DFT results

crystal & symmetry & system & theory & remark & isotropic hyperfine coupling A$_{iso}$ of the ⁷³Ge nucleus [MHz] & anisotropic ⁷³Ge hyperfine coupling constant b (A∥ = a + 2b) [MHz] \\
\hline
zinc blende Si$_{0.5}$Ge$_{0.5}$ & F-43m & vacancy on the Si sublattice, an ordered alloy, charge -2, spin 1, about C3v symmetry, nucleus: Ge with 4 Si at 2.40 to 2.41 Å, 4.1 Å from the atom with the most spin, mean of 3 alike & PBEsol on HSE06 geometries & the ground state is unsure; the isotropic part lacks core polarization & -3.72 & -0.65 \\